r²SCAN+rVV10 predicts that PrAgO$_2$ (space group R-3m) has a formation energy from the elements of -2.28 eV atom⁻¹.
r²SCAN+rVV10 gives NaAgGaAlO4 (space group P3m1) a formation energy from the elements of -2.15 eV atom⁻¹.
r2SCAN meta-GGA gives Hf$_3$SnO$_8$ (space group Immm) a formation energy from the elements of -3.27 eV atom⁻¹.
r2SCAN meta-GGA predicts that CaGa$_2$O$_4$ (monocalcium gallate) (space group Pmmn) (spin-paired calculation) has a formation energy from the elements of -2.43 eV atom⁻¹.
r2SCAN meta-GGA gives Ac$_2$MgO$_4$ (space group I4/mmm) a formation energy from the elements of -3.41 eV atom⁻¹.
r²SCAN+rVV10 gives Rb$_2$AgVSe$_4$ (space group P4$_2$/nnm) a formation energy from the elements of -0.94 eV atom⁻¹.
r2SCAN meta-GGA predicts that Bi(IO$_3$)(SO$_4$) (bismuth iodate sulfate) (space group P2$_1$/c) has a formation energy from the elements of -1.03 eV atom⁻¹.
r2SCAN meta-GGA gives trigonal CeThON2 (space group P3m1) a formation energy from the elements of -2.38 eV atom⁻¹.
r²SCAN+rVV10 gives Ba$_2$HgTeO$_6$ (space group Fm-3m) a formation energy from the elements of -2.00 eV atom⁻¹.
r2SCAN meta-GGA predicts that Li$_3$Mn$_3$Sb$_2$ (space group Cm) has a formation energy from the elements of -0.31 eV atom⁻¹.
r2SCAN meta-GGA predicts that Ge2O3F2 (space group C2/c) has a formation energy from the elements of -2.01 eV atom⁻¹.
r²SCAN+rVV10 gives PtGeIrAsS2 (space group Pca21) a formation energy from the elements of -0.70 eV atom⁻¹.
r2SCAN meta-GGA gives Li$_2$RhH$_3$ (space group Immm) a formation energy from the elements of -0.45 eV atom⁻¹.
r2SCAN meta-GGA predicts that alpha-VIr has a formation energy from the elements of -0.61 eV atom⁻¹.
r²SCAN+D4 predicts that PtAl$_2$V$_2$Te$_7$ (space group P3m1) has a formation energy from the elements of -0.53 eV atom⁻¹.
optB86b-vdW gives 3R-tantalum disulphide a formation energy from the elements of -1.13 eV atom⁻¹. Measurements on TaS2 (hexagonal) find a formation enthalpy of -354 kJ/mol (298 K).
r²SCAN+U gives FeVF4 (space group Cmmm) a formation energy from the elements of -2.76 eV atom⁻¹.
r2SCAN meta-GGA gives Li$_2$ZnNi$_2$TiO$_6$ (space group C2/m) a formation energy from the elements of -2.05 eV atom⁻¹.
r2SCAN meta-GGA gives BaAg$_2$SiS$_4$ (space group I-42m) a formation energy from the elements of -1.07 eV atom⁻¹.
r2SCAN meta-GGA gives SrBiScHfO$_6$ (space group Pc) a formation energy from the elements of -3.08 eV atom⁻¹.
r2SCAN meta-GGA predicts that CaLaZnNbN$_4$ (space group I-4) has a formation energy from the elements of -1.12 eV atom⁻¹.
HSE06 hybrid DFT predicts that Tl$_2$Pd$_3$Te$_4$ (space group Fddd) has a formation energy from the elements of -0.45 eV atom⁻¹.
r2SCAN meta-GGA gives HfTiB$_4$ (space group Immm) a formation energy from the elements of -1.07 eV atom⁻¹.
HSE06+D3 gives SrSnAs$_2$ (space group I-42d) a formation energy from the elements of -0.64 eV atom⁻¹.
r2SCAN meta-GGA predicts that Li2Mo6N9H (space group P3m1) has a formation energy from the elements of -0.67 eV atom⁻¹.
DFT (PBEsol) predicts that Mg$_3$Pd$_6$Sn (space group P4/mmm) has a formation energy from the elements of -0.62 eV atom⁻¹.
r2SCAN meta-GGA gives Sc2TlC (space group P63/mmc) a formation energy from the elements of -0.64 eV atom⁻¹.
r2SCAN meta-GGA gives BaLa$_3$SbSi$_3$O$_{13}$ (space group P2$_1$) a formation energy from the elements of -3.21 eV atom⁻¹.
r2SCAN meta-GGA predicts that SrBi2SnS5 (space group P3m1) has a formation energy from the elements of -0.83 eV atom⁻¹.
r2SCAN meta-GGA gives MgZn$_4$O$_5$ (space group I-4) a formation energy from the elements of -1.87 eV atom⁻¹.
HSE06 hybrid DFT predicts that GaSiCN (space group P3m1) has a formation energy from the elements of -0.42 eV atom⁻¹.
r²SCAN+rVV10 gives Ac2AgIn (space group Fm-3m) a formation energy from the elements of -0.41 eV atom⁻¹.